DFT results

- CuAlSi2As4 (Pc, no. 7): HSE06 theoretical band gap 0.64 eV
- Ba3WO6 (R-3, no. 148): G0W0 with spin-orbit coupling theoretical band gap 4.61 eV
- RbNaAl2Se4 (I422, no. 97): r2SCAN electronic permittivity 4.64
- GeSi2O6 (C2, no. 5), temperature: 300: Boltzmann equation in r2SCAN mean lattice thermal conductivity in r2SCAN at 300 K 6.9 W/(m K)
- Rh2Ag5AlSi2 (P4/mmm, no. 123): r2SCAN volume 15.4 Å³/atom
- cubic BaZrO3 (Pm-3m): HSE06 net moment 0.00 μB/atom
- brannerite-type CdV2O6 (C2/m): r2SCAN+rVV10 (remark: without LO-TO splitting) top optical phonon 913 cm-1
- YMgIn (P-62m): r2SCAN density 4.97 g/cm³, energy above competing phases -84 meV/atom, cohesive energy 3.27 eV/atom, states at Fermi level 0.13 per eV per atom